Calculated properties

When the band of the Si-H stretch of SiH bonded to two Ge (one mode per cell) at the reacting site after the step H* + H* → H2(g) (with both atoms from the first of two neighbouring top atoms that aren't dimerised (SiH-H and SiH-H); each site atom also has an outer H) on H-covered Ge(001)-2×1, with its top layer of Si (2.6 nm² cell) is calculated with PBEsol (remark: the product may have lower forms), the harmonic vibrational frequency is 2094 cm-1.
We ran a collision-limit estimate on CCSD(T)//PBE0-D3(BJ) on the gas-phase reaction Ti(NMe2)3(OSiH3) → Ti(NMe2)3 + OSiH3 (remark: not checked against measurements) and found that its log10 of the upper-bound first-order rate constant (s⁻¹) in the high-pressure limit at 200 °C is -41.3, its log10 of the upper-bound first-order rate constant (s⁻¹) in the high-pressure limit at 300 °C is -30.8 and its log10 of the upper-bound first-order rate constant (s⁻¹) in the high-pressure limit at 400 °C is -23.4.
We ran DD-r2SCAN on a nitrogen atom occupying an oxygen lattice site complexed with a nitrogen atom occupying an oxygen lattice site (NO–NO) in rutile tin dioxide (P4_2/mnm) (most favourable atomic arrangement for each defect charge) (remark: not checked against measurements) and found that its acceptor ionization energy (0/−1) is 3.15 eV, its rate of change with pressure of ET − EV for the (0/-1) level is 1 meV/GPa and its pressure coefficient of the (0/-1) transition level relative to the conduction band, as depth below the CBM is 53 meV/GPa.
We ran RPBE on Cl2 adsorbed on bare θ-TaN(0001), ending in Ta (coverage 1.12 per nm², reacted: split into 2 × Cl (on Ta), 1 Cl-Cl bond opened) (remark: the same calculation in r2SCAN+rVV10 missed its lab check; the surface is metastable, as it has a lower form) and found that its reactive adsorption energy from the gas (negative if exothermic) is -6.21 eV.
We ran one-shot HSE06 on r2SCAN+rVV10 orbitals and geometries on a vacuum-separated ZrO2 (100) slab containing 8 cation planes and constructed from the tetragonal structure (space group P42/nmc) (Miller indices referred to a 3.6 × 3.6 × 5.2 Å cell, under -1.5% biaxial strain, clean surfaces) (remark: not checked against measurements; the film left that phase as it relaxed, and what it became depends on the search) and found that its surface excess energy per unit area, averaged over both sides and referenced to the equally strained crystal is 1.180 J m⁻² and its ΔE vs. unstrained bulk m-phase (P21/c) is 442.5 meV per cation.
We ran r2SCAN+rVV10 on wurtzite Zn0.67Mg0.33O with uncompensated vacancies on 6.25% of the O sites (stress-free, one quasi-random Zn32Mg16O45 cell) (remark: not checked against measurements) and found that its stiffened longitudinal acoustic velocity along c is 6.42 km/s.
We ran PBEsol ΔSCF on r2SCAN+rVV10 geometries on an O atom (bonded to Ti of the surface) of adsorbed atomic O on bare, unpassivated (100) TiN (adsorbed at a surface density of 0.86 × 10¹⁴ per cm²) (remark: not checked against measurements; a bond of the surface opens) and found that its O 1s chemical shift from oxygen bonded to 2 H in the free H2O molecule, vacuum-referenced by adding the adsorbate-free surface's work function is -7.91 eV.
We ran rev-vdW-DF2 on adsorbed CH2F2 on clean Pnma NiSi(010), with b the shortest cell edge (0.89 intact molecules per nm²) (remark: not checked against measurements; the thin slab distorts; the surface is metastable, as it has a lower form; at best metastable, as a reacted form is lower in r2SCAN+rVV10) and found that its electronic adsorption energy ΔE_ads, exothermic negative is -0.19 eV.
When the reaction Mo(NMe2)4 → Mo(NMe2)3* + NMe2* (Mo(NMe2)4 = tetrakis(dimethylamido)molybdenum) at a full inhibitor layer of bis(dimethylamino)dimethylsilane (bound by SiMe2(NMe2)2 → SiC6H17N2* + ½ H2; 2.0 per nm²) on clean (110) facet of Mo (slab cell with a surface area of 1.54 nm²) is calculated with rev-vdW-DF2//r2SCAN+rVV10 (remark: not checked against measurements; an unconfirmed saddle; its electronic state is in doubt; the inhibitors move aside, over an unknown barrier), the TS energy relative to separated reactants is 1.73 eV, the activation energy from the adsorbed state is 2.20 eV and the ΔETS = ETS(with inhibitor) − ETS(without inhibitor), best site on each surface is 5.58 eV.
When a Zn atom (neighbours O at 1.97, 1.98 and 2.01 Å; H at 1.67 Å; nearest metal Zn at 2.69 Å; 1.67 Å from the defect) at interstitial H (charge -1; as H on metal; nearest metals Zn at 1.7 Å, Zn at 1.7 Å, Zn at 2.6 Å, Zn at 2.6 Å and Zn at 2.7 Å) in In-Zn-O in the amorphous phase (In:Zn at. ratio 1:3) is calculated with r2SCAN (remark: such values missed their lab check; a learned potential made the glass; usually not the lowest form at this charge), the nuclear quadrupole coupling constant C_Q of ⁶⁷Zn is 11.3 MHz and the ηQ is 0.36.
We ran CCSD(T)//PBE0-D3(BJ) on the gas-phase reaction ZnCl(OMe) → ZnHCl + HCHO (remark: not checked against measurements) and found that its ΔH_rxn at 298 K is 103.4 kJ/mol.
We ran harmonic transition-state theory on rev-vdW-DF2 on the reaction SiCl3* → SiCl2* + Cl* on Si-terminated hexagonal MoSi2(10-11) (remark: this method missed its lab check on barriers; the saddle is mainly another motion than the bond's breaking) and found that its lg(k_fwd/s⁻¹) at 200 °C is 8.9, its lg(k_fwd/s⁻¹) at 300 °C is 9.5, its lg(k_fwd/s⁻¹) at 400 °C is 10.0 and its log10 of the site-normalized backward rate constant in s⁻¹ at unit coverages, 300 °C is 2.3.